Computed values

compound & space group & system & measured & method & remark & result \\
\hline
tin selenide (SnSe$_2$) & - & neutral V$_{Sn}$ center in a sheet, periodic cell with 36 atoms & - & PBE & - & electron affinity 5.25 eV \\
alpha-quartz GeO$_2$ & - & - & - & WC & doubtful & hole mass (harmonic mean over directions) 4.573 m_e \\
hafnium nitride (Hf$_4$N$_3$) & I4/mmm & (100) facet, 9.0 Å thick & - & MACE-MPA-0 (machine-learned potential) & - & surface energy 1.62 J/m2 \\
2H-WSe$_2$ & - & - & band gap 1.2 eV (n-type) & r2SCAN & - & calculated widest gap near the Fermi level 1.101 eV; calculated gap between filled and empty levels 1.101 eV \\
aluminum nitride (AlN) & - & (10$\bar{1}$0) facet, 5.4 Å thick & bulk AlN (2H, P63mc): band gap 6.2 eV (direct) & HSE06@PBE & - & calculated band gap 3.82 eV \\
Ba2ZrTiO6 & P4/mmm & - & - & PBEsol & - & lattice constant a 5.750 Å; lattice constant c 4.102 Å; density 6.242 g/cm³; mean distance to the nearest neighbour 2.174 Å; mean distance from Ba to its 12 nearest neighbours 2.884 Å \\
hafnium tungsten oxide (HfWO$_5$) & Pm & N$_{O}$ center (site 4 of 5), dopant: N, 2.86% & - & PBEsol & doubtful: the cells may differ in a second way, such as a distortion that only some of them made, so their differences needn't come from the stated change & density of states within about 0.4 eV of the Fermi level 0.092 states/eV per atom \\
CdZnSb$_3$I & Cc & (010) facet, 5.0 Å thick & - & LDA & - & mean distance to the nearest neighbour 2.668 Å; distance between the film's outermost nuclei 3.242 Å; shortest distance between two atoms 2.544 Å \\
lithium lanthanum gold oxide (LiLa$_4$AuO$_8$) & Cmmm & neutral H$_{i}$ center, periodic cell with 28 atoms & - & PBE+D3 & - & net spin moment of the cell 1 μB; largest spin moment on one atom 0.402 μB \\
ordered Sn$_{0.25}$Si$_{0.25}$Ge$_{0.5}$ & Cm & - & - & PET-OMAD-S (machine-learned potential) & - & shear modulus (Hill average) 24.53 GPa; Young's modulus (Hill average) 64.24 GPa; energy of mixing from SnSi3 and SnGe3 in the Fmm2 structure 5.121 meV/atom; Poisson's ratio (Hill average) 0.310; Vickers hardness (empirical estimate) 3.703 GPa; longitudinal speed of sound in a polycrystal 4.376 km/s \\
3R-MoSe$_2$ & R3m & freestanding sheet, 4-layer-thick film & - & HSE06@PBE & doubtful & electron affinity 3.62 eV \\
ordered Ge$_{1.5}$Si$_{1.5}$N$_4$ & R$\bar{3}$m & O$_{N}$ center (next to 3 Ge and 1 Si), site fraction 1/16 & - & PBE & - & substitution energy -1.17 eV \\